Computed values

Q: What does BLYP give for Hg_In in InIr4Ti3 [P4/mmm] (1 in 4) (remark: doubtful: it includes the strain energy of another functional's geometry)?
A: The substitution energy is 0.46 eV.